Simulation summary

An O atom (bonded to 4 In; 3.61 Å from the defect) at an O vacancy holding one H (charge -1; as H on metal; the missing O was bonded to 1 In and 2 Ga; nearest metals In at 1.5 Å, Ga at 2.1 Å, Ga at 2.1 Å, In at 3.2 Å and Ga at 3.4 Å) in amorphous indium gallium oxide with an atomic In:Ga ratio of 2:1 was studied in HSE06 on r²SCAN geometries (remark: such values missed their lab check; a learned potential made the glass; the structure isn't a minimum in HSE06; it may ionize in a larger cell; metals trap two of the electrons, and in HSE06 such forms are almost never as stable as charge +1), where its C_Q(¹⁷O) equals 1.49 MHz. Within HSE06 on r²SCAN geometries, an O atom (bonded to 4 In at 2.06 to 2.46 Å) in amorphous In-Zn oxide (In:Zn = 5:1) (defect-free, quenched sample 5) (remark: such values missed their lab check; a learned potential made the glass) is found to have a C_Q(¹⁷O) of -3.39 MHz. Within HSE06 on r²SCAN geometries, an O atom (bonded to 2 In, 1 Ga and 1 Zn; 3.44 Å from the defect) at an O vacancy with one H 3.4 Å away (charge -1; as H on metal; the missing O was bonded to 3 In and 1 Ga; the metals nearest to the vacant site are Ga at 1.5 Å, Zn at 1.9 Å, Ga at 2.2 Å, Zn at 3.2 Å and Ga at 3.3 Å) in am-InGaZnO₄ (remark: such values missed their lab check; a learned potential made the glass; metals trap two of the electrons, and in HSE06 such forms are almost never as stable as charge +1) is found to have a C_Q(¹⁷O) of 2.12 MHz. Within r2SCAN, an O atom (of a hydroxyl; neighbours Zn at 1.99 Å (which has 4 O), Ga at 2.01 Å (4 O), Zn at 2.25 Å (4 O); H at 0.992 Å; 0.99 Å from the defect) at interstitial H (charge +1; as a hydroxyl; nearest metals Zn at 2.4 Å, Ga at 2.4 Å, Zn at 2.6 Å, In at 2.7 Å and Ga at 3.3 Å) in amorphous indium gallium zinc oxide with an atomic ratio of In:Ga:Zn = 1:1:4 (remark: such values missed their lab check; a learned potential made the glass; includes a lasting rearrangement of the glass; the sign means little, as η is near 1) is found to have a C_Q(¹⁷O) of 4.99 MHz and a η (EFG) of 0.91. Within LAK on r²SCAN geometries, an O atom (bonded to 2 Ga and 1 Zn; 1.87 Å from the defect) at an O vacancy holding two H (charge +2; as one H on metal and a hydroxyl; the missing O was bonded to 1 Ga and 3 Zn; nearest metals Ga at 1.6 Å, Zn at 2.1 Å, Zn at 2.1 Å, Zn at 2.6 Å and In at 3.4 Å) in amorphous indium gallium zinc oxide with an atomic ratio of In:Ga:Zn = 1:3:6 (remark: such values missed their lab check; a learned potential made the glass) is found to have a C_Q(¹⁷O) of 3.51 MHz. Within r2SCAN, an O atom (bonded to 2 Ga and 2 Zn at 1.82 to 2.31 Å) in amorphous indium gallium zinc oxide with an atomic ratio of In:Ga:Zn = 1:4:1 (quenched structure 3, no defects) (remark: such values missed their lab check; a learned potential made the glass; the sign means little, as η is near 1) is found to have a C_Q(¹⁷O) of -4.33 MHz and a η (EFG) of 0.99. Within r2SCAN, an O atom (bonded to 3 In and 1 Zn at 2.04 to 2.33 Å) in amorphous indium gallium zinc oxide with an atomic ratio of In:Ga:Zn = 2:1:3 (quenched structure 5, no defects) (remark: such values missed their lab check; a learned potential made the glass) is found to have a C_Q(¹⁷O) of -3.81 MHz and a η (EFG) of 0.68. Within r2SCAN, an O atom (bonded to 2 In and 1 Ga; 2.90 Å from the defect) at interstitial H (charge +1; as a hydroxyl; nearest metals Ga at 2.3 Å, In at 2.6 Å, In at 2.7 Å, In at 2.9 Å and In at 2.9 Å) in amorphous indium gallium zinc oxide with an atomic ratio of In:Ga:Zn = 2:3:1 (remark: such values missed their lab check; a learned potential made the glass) is found to have a C_Q(¹⁷O) of 5.12 MHz and a η (EFG) of 0.21. An O atom (bonded to 3 In; 3.91 Å from the defect) at an O vacancy holding one H (charge +1; as H on metal; the missing O was bonded to 3 In; nearest metals In at 2.1 Å, In at 2.2 Å, In at 2.3 Å, In at 3.1 Å and In at 3.2 Å) in am-In₂O₃ was studied in HSE06 on r²SCAN geometries (remark: such values missed their lab check; a learned potential made the glass), where its C_Q(¹⁷O) equals 6.48 MHz. An O atom (bonded to 3 In and 1 Ga at 1.88 to 2.57 Å) in amorphous indium gallium zinc oxide with an atomic ratio of In:Ga:Zn = 4:1:1 (quenched structure 5, no defects) was studied in HSE06 on r²SCAN geometries (remark: such values missed their lab check; a learned potential made the glass), where its C_Q(¹⁷O) equals -3.21 MHz. Within HSE06 on r²SCAN geometries, an O atom (bonded to 3 Ga; 3.17 Å from the defect) (the lower in coupling of 2 such) at an O vacancy (charge +2; the missing O was bonded to 3 Ga; nearest metals Ga at 1.9 Å, Ga at 2.8 Å, Ga at 2.9 Å, Ga at 3.1 Å and Ga at 3.6 Å) in amorphous gallium zinc oxide with an atomic Ga:Zn ratio of 5:1 (remark: such values missed their lab check; a learned potential made the glass; includes a lasting rearrangement of the glass) is found to have a C_Q(¹⁷O) of 4.67 MHz. Within r2SCAN, an O atom (bonded to 3 Ga at 1.84 to 2.27 Å) in amorphous indium gallium oxide with an atomic In:Ga ratio of 1:1 (quenched structure 7, no defects) (remark: such values missed their lab check; a learned potential made the glass) is found to have a C_Q(¹⁷O) of 4.49 MHz and a η (EFG) of 0.24. Within LAK on r²SCAN geometries, an O atom (bonded to 1 In and 2 Ga; 3.20 Å from the defect) (the higher in coupling of 2 such) at an O vacancy (charge 0; the missing O was bonded to 3 Ga; nearest metals Ga at 1.4 Å, Ga at 1.6 Å, Ga at 2.8 Å, Ga at 3.2 Å and Ga at 3.4 Å) in amorphous indium gallium oxide with an atomic In:Ga ratio of 1:5 (remark: such values missed their lab check; a learned potential made the glass) is found to have a C_Q(¹⁷O) of 4.97 MHz. Within r2SCAN, an O atom (bonded to 1 In and 3 Zn; 2.95 Å from the defect) at an O vacancy (charge 0; the missing O was bonded to 1 In and 2 Zn; nearest metals Zn at 1.6 Å, Zn at 1.6 Å, In at 1.9 Å, Zn at 3.3 Å and Zn at 3.4 Å) in amorphous indium zinc oxide with an atomic In:Zn ratio of 1:2 (remark: such values missed their lab check; a learned potential made the glass) is found to have a C_Q(¹⁷O) of -1.85 MHz and a η (EFG) of 0.68. Within HSE06 on r²SCAN geometries, an O atom (bonded to 2 Ga and 1 Zn; 2.38 Å from the defect) at interstitial H (charge -1; as a hydroxyl; nearest metals Ga at 2.4 Å, Ga at 2.6 Å, Ga at 2.8 Å, Ga at 2.9 Å and Ga at 3.1 Å) in amorphous gallium zinc oxide with an atomic Ga:Zn ratio of 2:1 (remark: such values missed their lab check; a learned potential made the glass; metals trap two of the electrons) is found to have a C_Q(¹⁷O) of 4.96 MHz. An O atom (bonded to 3 Ga; 3.26 Å from the defect) at interstitial H (charge -1; as a hydroxyl; nearest metals Ga at 2.4 Å, Ga at 2.4 Å, Ga at 2.6 Å, Ga at 2.6 Å and Ga at 2.6 Å) in am-Ga₂O₃ was studied in LAK on r²SCAN geometries (remark: such values missed their lab check; a learned potential made the glass; metals trap two of the electrons; includes a lasting rearrangement of the glass), where its C_Q(¹⁷O) equals 4.77 MHz. An O atom (bonded to 2 In and 1 Zn; 3.65 Å from the defect) at interstitial H (charge +1; as a hydroxyl; nearest metals In at 2.5 Å, Ga at 2.5 Å, Zn at 2.9 Å, In at 2.9 Å and In at 3.1 Å) in amorphous indium gallium zinc oxide with an atomic ratio of In:Ga:Zn = 5:1:3 was studied in LAK on r²SCAN geometries (remark: such values missed their lab check; a learned potential made the glass; includes a lasting rearrangement of the glass), where its C_Q(¹⁷O) equals 5.21 MHz. Within HSE06 on r²SCAN geometries, an O atom (bonded to 1 In, 1 Ga and 1 Zn; 3.75 Å from the defect) at an O vacancy (charge +2; the missing O was bonded to 3 In and 1 Zn; nearest metals Zn at 2.1 Å, In at 2.3 Å, In at 2.4 Å, In at 2.6 Å and Ga at 3.8 Å) in amorphous In-Ga-Zn oxide (In:Ga:Zn = 3:1:1) (remark: such values missed their lab check; a learned potential made the glass; the sign means little, as η is near 1) is found to have a C_Q(¹⁷O) of -3.81 MHz. An O atom (bonded to 4 In at 2.09 to 2.28 Å) in amorphous indium gallium zinc oxide with an atomic ratio of In:Ga:Zn = 10:1:1 (quenched structure 7, no defects) was studied in HSE06 on r²SCAN geometries (remark: such values missed their lab check; a learned potential made the glass), where its C_Q(¹⁷O) equals 2.41 MHz. An O atom (bonded to 4 In at 2.05 to 2.29 Å) in amorphous indium zinc oxide with an atomic In:Zn ratio of 2:1 (quenched structure 3, no defects) was studied in r2SCAN (remark: such values missed their lab check; a learned potential made the glass), where its C_Q(¹⁷O) equals -2.68 MHz and its η (EFG) equals 0.53. Within HSE06 on r²SCAN geometries, an O atom (bonded to 4 In at 2.17 to 2.31 Å) in amorphous In-Ga oxide (In:Ga = 3:1) (defect-free, quenched sample 6) (remark: such values missed their lab check; a learned potential made the glass) is found to have a C_Q(¹⁷O) of -1.89 MHz. An O atom (bonded to 1 In, 1 Ga and 1 Zn; 2.81 Å from the defect) at an O vacancy (charge 0; the missing O was bonded to 2 In and 2 Zn; nearest metals Zn at 1.4 Å, In at 1.8 Å, Zn at 2.3 Å, In at 3.1 Å and Zn at 3.2 Å) in amorphous indium gallium zinc oxide with an atomic ratio of In:Ga:Zn = 1:3:2 was studied in LAK on r²SCAN geometries (remark: such values missed their lab check; a learned potential made the glass; the sign means little, as η is near 1), where its C_Q(¹⁷O) equals 4.43 MHz. An O atom (bonded to 1 Ga and 3 Zn; 3.17 Å from the defect) at an O vacancy holding two H (charge 0; as two H on metals; the missing O was bonded to 1 Ga and 2 Zn; nearest metals Ga at 1.8 Å, Zn at 2.0 Å, Zn at 2.1 Å, Zn at 2.8 Å and Zn at 3.7 Å) in amorphous gallium zinc oxide with an atomic Ga:Zn ratio of 1:1 was studied in HSE06 on r²SCAN geometries (remark: such values missed their lab check; a learned potential made the glass), where its C_Q(¹⁷O) equals -2.70 MHz. An O atom (bonded to 4 Zn; 3.49 Å from the defect) at interstitial H (charge -1; as a hydroxyl; nearest metals Zn at 2.5 Å, Zn at 2.6 Å, Zn at 2.7 Å, Zn at 2.7 Å and In at 2.9 Å) in amorphous indium zinc oxide with an atomic In:Zn ratio of 1:3 was studied in r2SCAN (remark: such values missed their lab check; a learned potential made the glass; it may ionize in a larger cell; metals trap two of the electrons, and in HSE06 such forms are almost never as stable as charge +1; includes a lasting rearrangement of the glass), where its C_Q(¹⁷O) equals 1.79 MHz and its η (EFG) equals 0.85.